Calculated properties

Q: What does r²SCAN on HSE06 geometries give for Au on Si's site next to interstitial vanadium (V, which isn't a vacancy) in diamond cubic Si (Fd-3m) (charge 0, spin 1, about C3v symmetry, nucleus: Si with 4 Si at 2.33 to 2.36 Å, 4.79 Å from the atom with the most spin, mean of 3 alike) (remark: the isotropic part lacks core polarization)?
A: The A_iso(²⁹Si) is -15.4 MHz and the anisotropic ²⁹Si hyperfine constant b (A∥ = a + 2b) is -0.42 MHz.